Simulation summary

formula & case & method & remark & segregation energy from an interstitial site in bulk Ir (negative if bound) (most stable site) [eV] \\
\hline
N at the fcc Ir Σ5 (210)[001] symmetric tilt GB & one solute per 0.83 nm² of boundary area & DFT (PBEsol) & the same calculation in r2SCAN missed its lab check & -1.41 \\